{"formula": "La4IrPTe2", "sg": "P2/m", "xc": "r²SCAN+rVV10", "average volume per atom [A^3/atom]": 31}
{"formula": "Ba5AgZn2", "sg": "I4/mcm, tetragonal", "xc": "r2SCAN", "average volume per atom [A^3/atom]": 41}
{"formula": "Ca4PAt5", "sg": "C2/m, monoclinic", "xc": "r²SCAN+rVV10", "average volume per atom [A^3/atom]": 37}
{"formula": "FrYTe4", "sg": "P4/nbm, tetragonal", "xc": "r²SCAN+rVV10", "average volume per atom [A^3/atom]": 38}
{"formula": "LaAuSi3", "sg": "P2/m, monoclinic", "xc": "r2SCAN", "average volume per atom [A^3/atom]": 20}
{"formula": "Ti2CTe2", "sg": "P-3m1", "xc": "r²SCAN+rVV10", "average volume per atom [A^3/atom]": 19}
{"formula": "Cu3Zn2Al8", "sg": "Cmmm, orthorhombic", "xc": "r2SCAN", "average volume per atom [A^3/atom]": 16}
{"formula": "Cs2KGaSb2", "sg": "Ibam, orthorhombic", "xc": "r²SCAN+rVV10", "average volume per atom [A^3/atom]": 40}